When BHOC(CH3)(CHC(CH3)(O))* on Co(0001) is calculated with rev-vdW-DF2, the largest O-C bond length inside the adsorbate is 1.43 angstrom and the maximum C–C bond distance in the adsorbate is 1.51 angstrom. We ran rev-vdW-DF2 on Cu(hfac)2 adsorbed on Al-terminated θ-CuAl2(001) precovered with 3.8 C2H5 per nm² (1.83 nm² cell, hfac: hexafluoroacetylacetonate) (remark: the surface itself rearranges) and found that its largest O-C bond length inside the adsorbate is 1.49 angstrom, its maximum C–C bond distance in the adsorbate is 1.52 angstrom and its largest C-F bond length inside the adsorbate is 1.42 angstrom.